Computed values

Randomly located oxygen interstitial defects (O_i) in titanium aluminide [P4/mmm] (c = 2.9/100 per lattice site) was studied in DFT (PBEsol), where its d_min(O–O) equals 2.76 Å, its minimum O–Al nearest-neighbor distance equals 1.82 Å, its minimum O–Ti nearest-neighbor distance equals 2.02 Å, its d_min(Al–Al) equals 2.73 Å, its minimum Al–Ti nearest-neighbor distance equals 2.65 Å and its d_min(Ti–Ti) equals 2.75 Å.

an Ru_3 cluster adsorbed on the α-cristobalite SiO2(101) surface at a coverage of 4.9 single silanols/nm² (most stable structure that is 3D or stands on the surface) was studied in r2SCAN+rVV10 (remark: may include a change of the surface itself), where its minimum Ru–Ru distance within the cluster equals 2.33 Å, its d_min to surface O equals 2.39 Å, its net Bader charge of the cluster equals 0.14 e, its Hirshfeld net spin population N↑ − N↓ of the cluster equals 7.8 μ_B and its binding energy of the cluster to the surface, relative to the free cluster in the same frozen geometry (positive if bound) equals 1.63 eV.

Within r2SCAN meta-GGA, an O atom (bonded to 3 In and 1 Zn; 2.87 Å from the defect) at interstitial H (charge -1; as H on metal; nearest metals In at 1.8 Å, In at 1.9 Å, Zn at 3.1 Å, In at 3.3 Å and Ga at 3.3 Å) in amorphous In-Ga-Zn-O (In:Ga:Zn = 4:1:1) (remark: not checked against measurements; a learned potential made the glass; usually not the lowest form at this charge; without the cell's charged background, about 0.2 eV higher per unit of positive charge; with the core hole its sign may differ) is found to have an initial-state O 1s core-level binding energy shift relative to the O average in the defect-free film of 0.12 eV and an O 1s BE shift (initial state only, same atom, defective minus pristine) of 0.31 eV.

The reaction Hf(NMe2)4 → C8H23HfN4* + H* (by C-H scission; Hf(NMe2)4 = tetrakis(dimethylamido)hafnium) at a full inhibitor layer of butanal (bound by butanal → C4H7O* + ½ H2; 3.8 per nm²) on bare Ru(0001) (1.57 nm² cell, gas at 10 Pa) was studied in transition-state theory on r2SCAN+rVV10 (remark: not checked against measurements; with estimated vibrations), where its Ea(from adsorbed state, 250 °C) in the Arrhenius rate law equals 1.10 eV, its log10 of the forward prefactor in s⁻¹ at 250 °C, with the adsorbed state as the initial state equals 8.6, its log k (base 10, k in s⁻¹) for the surface reaction from the adsorbed state at 250 °C equals -1.9 and its lg of the reactive collision probability at the surface at 250 °C equals -14.8.

Within r2SCAN+rVV10, a Pca2_1 HfO2 (100) slab in vacuum (6 cation layers) (polar axis along c, 1 O per surface replaced by 2 F each, per 25 Å² cell) (remark: not checked against measurements) is found to have an average bond length d_avg of surface F coordinated to 2 metal atoms of 2.11 Å, a Bader partial charge averaged over surface fluorine atoms bridging 2 cations of -0.75 e, an average bond length d_avg of surface O coordinated to 2 metal atoms of 1.95 Å, a Bader partial charge averaged over surface oxygen atoms bridging 2 cations of -1.17 e, an average bond length d_avg of surface O coordinated to 3 metal atoms of 2.12 Å and a Bader partial charge averaged over surface oxygen atoms bridging 3 cations of -1.34 e.

An O atom (bonded to 2 In and 1 Ga; 2.99 Å from the defect) at an O vacancy holding one H (charge +1; as H on metal; the missing O was bonded to 1 Ga and 2 Zn; nearest metals Ga at 1.6 Å, Zn at 2.0 Å, Zn at 2.1 Å, Zn at 3.4 Å and Ga at 3.6 Å) in low-density non-crystalline InGaZnO4 (mass density 5.24 g/cm³) was studied in LAK on r2SCAN geometries (remark: such values missed their lab check; a learned potential made the glass), where its C_Q (e²qQ/h) of ¹⁷O equals 4.41 MHz.

Zr-doped In2O3 (Ia-3, 6.25% of In sites substituted, 1.9×10²¹ cm⁻³) (charge-neutral periodic doping, site bonded to 6 oxygen atoms, cell fixed to the undoped r2SCAN lattice, dopant site symmetry 2, no spin-orbit interaction) was studied in HSE06 on r2SCAN geometries (remark: not checked against measurements; another form is close in energy, and other methods may prefer it), where its Ev(doped) − Ev(undoped) for the lowest sublevel of the split edge equals -0.163 eV, its weight of the lowest split VBM level in the spectral function equals 35 %, its doping-induced shift of the second-lowest VBM-derived level equals -0.067 eV and its spectral weight carried by the second-lowest component of the split valence band maximum equals 54 %.

Within one-shot HSE06 on r2SCAN+rVV10 orbitals and geometries, a free-standing (-111) film of 6 cation layers cut from monoclinic (P21/c) Hf0.5Zr0.5O2 (Hf and Zr in alternate planes, bare, doped with 2 Y for Hf and 1 O vacancy per 44 Å² cell, dopants in the outermost cation layer) (remark: the same calculation in r2SCAN+rVV10 missed its lab check) is found to have an Y segregation energy relative to the slab centre (negative if favourable) of -1.061 eV per Y.

Within r2SCAN+rVV10, hexafluorobutadiene adsorbed on bare monoclinic ZrO2(-111) (coverage 0.75 per nm², reacted: split into C4F4 (on O and Zr) and 2 × F (on Zr), 2 C-F bonds opened) (remark: not checked against measurements; other products may be lower) is found to have a reactive adsorption energy relative to the gas-phase molecule (negative = exothermic) of -4.17 eV.

Si-site Rh (Rh_{Si}) in beta-silicon nitride was studied in r2SCAN meta-GGA (remark: the spin is unsure), where its m_loc(Rh), q = 0, PAW-sphere projection equals 0.57 μ_B, its m_loc(Rh), q = -1, PAW-sphere projection equals 1.23 μ_B, its m_loc(Rh), q = -2, PAW-sphere projection equals 2.04 μ_B and its m_loc(Rh), q = -4, PAW-sphere projection equals 0.63 μ_B.

Within r2SCAN+rVV10, the reaction Hf(NMe2)4 → C8H23HfN4* + H* (by C-H scission; Hf(NMe2)4 = tetrakis(dimethylamido)hafnium) at a full inhibitor layer of ethanol (bound by EtOH → C2H5O* + ½ H2; 4.7 per nm²), less one molecule per cell, on bare copper(111) (A = 1.48 nm² per cell) (remark: not checked against measurements; the inhibitors move aside, over an unknown barrier) is found to have a ΔE_rxn (separated reactants → adsorbed products) of 0.10 eV.

Within DD-RSH-CAM, an interstitial Mo atom (Mo_{i}) in dysprosium(III) oxide [Ia-3] (remark: a lower state may be missing; this method missed its lab check on levels) is found to have an E_ZPL (hole capture, initial charge +2) of 3.91 eV, a relaxation energy E_rel (hole capture, initial charge +2) of 0.99 eV, an avg. phonon energy (h⁺ capture at q = +2) of 59 meV, a HR factor S, lower limit (h⁺ capture, charge state +2) of 16.7, a classical nonradiative hole-trapping barrier (defect charge +2 before capture) of 2.16 eV and a photoluminescence peak energy for radiative recombination of a valence-band hole with the defect in charge state +2 of 2.92 eV.